crystal, case, functional, remark, result
dissociation of adsorbed Si3H8 into adsorbed SiH3SiHSiH3 and adsorbed H on the Si-terminated (011) surface of IrSi (b < a < c setting) precovered with 5.1 F per nm², A = 1.57 nm², harmonic transition-state theory on r2SCAN+rVV10//rev-vdW-DF2, the same calculation in rev-vdW-DF2 missed its lab check on clean surfaces' barriers; an adsorbed state may be short-lived; it may split as it lands; the saddle is mainly another motion than the bond's breaking, lg(k_fwd/s⁻¹) at 200 °C 12.2; lg(k_fwd/s⁻¹) at 300 °C 12.3; lg(k_fwd/s⁻¹) at 400 °C 12.3
scission of surface-bound AlH(CH3)2F into surface-bound AlH(CH3)F and CH3 on the Al/Ru termination of RuAl(110), -, harmonic transition-state theory on rev-vdW-DF2, this method missed its lab check on barriers, "lg(k_fwd/s⁻¹) at 200 °C 10.7; lg(k_fwd/s⁻¹) at 300 °C 11.0; lg(k_fwd/s⁻¹) at 400 °C 11.2; common logarithm of the rate constant of the back reaction in s⁻¹ per site, at 300 °C and unit coverages 2.7"
reaction of adsorbed NH3 with adsorbed Cl to give adsorbed NH2 and adsorbed HCl on Ru(0001) pre-covered with 5.9 Cl atoms per nm², A = 1.02 nm², harmonic transition-state theory on RPBE//rev-vdW-DF2, -, "log10 of the forward rate constant in site⁻¹ s⁻¹ at 200 °C and unit coverages -9.2; log10 of the forward rate constant in site⁻¹ s⁻¹ at 300 °C and unit coverages -5.5; log10 of the forward rate constant in site⁻¹ s⁻¹ at 400 °C and unit coverages -2.8; common logarithm of the rate constant of the back reaction in s⁻¹ per site, at 300 °C and unit coverages 7.0"
HCOOH* decomposition to HCOO* + H* over Mo(110) in the presence of coadsorbed ethylcyclopentadienyl (EtCp) at 2.3 nm⁻², A = 1.75 nm², harmonic transition-state theory on rev-vdW-DF2, this method missed its lab check on clean surfaces' barriers, "lg(k_fwd/s⁻¹) at 200 °C 10.3; lg(k_fwd/s⁻¹) at 300 °C 10.8; lg(k_fwd/s⁻¹) at 400 °C 11.1; common logarithm of the rate constant of the back reaction in s⁻¹ per site, at 300 °C and unit coverages -1.3"
the reaction Ir(cod)(Cp)* → Ir(Cp)* + cod* on Ir(211) precovered with 5.5 H per nm², "1.82 nm² cell, cod: 1,5-cyclooctadiene", harmonic transition-state theory on r2SCAN+rVV10//rev-vdW-DF2, "the same calculation in rev-vdW-DF2 missed its lab check on clean surfaces' barriers; an adsorbate's ring lies on the surface, and has nearly left its metal; the barrier may be far too high, as the path may not begin at the reactant's lowest pose; DFT didn't follow the whole path; may be too fast, as any rise to the separated fragments isn't counted", lg(k_fwd/s⁻¹) at 200 °C -6.6; lg(k_fwd/s⁻¹) at 300 °C -2.6; lg(k_fwd/s⁻¹) at 400 °C 0.2
reaction AlCpI2* → AlI2* + (Cp)* on Al/Cu-terminated θ-CuAl2(101), -, harmonic transition-state theory on rev-vdW-DF2, this method missed its lab check on barriers, "lg(k_fwd/s⁻¹) at 200 °C 6.4; lg(k_fwd/s⁻¹) at 300 °C 7.4; lg(k_fwd/s⁻¹) at 400 °C 8.1; common logarithm of the rate constant of the back reaction in s⁻¹ per site, at 300 °C and unit coverages 9.7; log10 of the reaction probability per incident gas molecule at 300 °C 0.0"
bond scission of adsorbed SiHF3 that gives SiHF2* and F* on rhodium (100), -, harmonic transition-state theory on RPBE//rev-vdW-DF2, "it probably has a faster way to split; DFT didn't follow the whole path; the reactant is unbound in this method, so this means little", lg(k_fwd/s⁻¹) at 200 °C 0.8; lg(k_fwd/s⁻¹) at 300 °C 2.7; lg(k_fwd/s⁻¹) at 400 °C 4.1
reaction SiI* → I* + Si* on Si/Ti-terminated C54-TiSi2(131) (axes a < b < c), -, harmonic transition-state theory on RPBE//rev-vdW-DF2, no saddle was found on the path, "lg(k_fwd/s⁻¹) at 200 °C 13.0; lg(k_fwd/s⁻¹) at 300 °C 13.0; lg(k_fwd/s⁻¹) at 400 °C 13.1; common logarithm of the rate constant of the back reaction in s⁻¹ per site, at 300 °C and unit coverages 8.3"
reaction dmap* → CH3N(CH3)CH2C(CH3)O* + H* on Al-terminated Ni2Al3(10-11), dmap: 1-dimethylamino-2-propoxide, harmonic transition-state theory on RPBE//rev-vdW-DF2, "the barrier may be too low, as DFT didn't follow the whole path", "lg(k_fwd/s⁻¹) at 200 °C -1.8; lg(k_fwd/s⁻¹) at 300 °C 0.9; lg(k_fwd/s⁻¹) at 400 °C 2.8; common logarithm of the rate constant of the back reaction in s⁻¹ per site, at 300 °C and unit coverages 0.2"
CH3CH2CHC* dissociation to CH3CHCHC* + H* on the CoSi2(110) surface exposing both Co and Si, -, harmonic transition-state theory on optB88-vdW//rev-vdW-DF2, the same calculation in rev-vdW-DF2 missed its lab check on barriers, "lg(k_fwd/s⁻¹) at 200 °C 1.4; lg(k_fwd/s⁻¹) at 300 °C 3.2; lg(k_fwd/s⁻¹) at 400 °C 4.5; common logarithm of the rate constant of the back reaction in s⁻¹ per site, at 300 °C and unit coverages 6.8"
reaction TiCpCl* → TiCl* + (Cp)* on Si/Ti-terminated Ti5Si3(0001), -, harmonic transition-state theory on rev-vdW-DF2, this method missed its lab check on barriers; the program warned about an electronic state; the saddle has no imaginary mode on a rigid slab, "lg(k_fwd/s⁻¹) at 200 °C 5.8; lg(k_fwd/s⁻¹) at 300 °C 7.1; lg(k_fwd/s⁻¹) at 400 °C 8.0; common logarithm of the rate constant of the back reaction in s⁻¹ per site, at 300 °C and unit coverages 9.5"
the reaction NiCp(NO)* → Ni(Cp)* + NO* on Ni-terminated δ-Ni2Si(100) (axes b < a < c) precovered with 4.8 I per nm², 1.05 nm² cell, harmonic transition-state theory on optB88-vdW//rev-vdW-DF2, "the same calculation in rev-vdW-DF2 missed its lab check on clean surfaces' barriers; no saddle was found on the path; may be too fast, as any rise to the separated fragments isn't counted", "lg(k_fwd/s⁻¹) at 200 °C 10.9; lg(k_fwd/s⁻¹) at 300 °C 11.5; lg(k_fwd/s⁻¹) at 400 °C 11.9; log10(sr) at 300 °C, with sr the reactive sticking coefficient without blocking by the layer 0.0"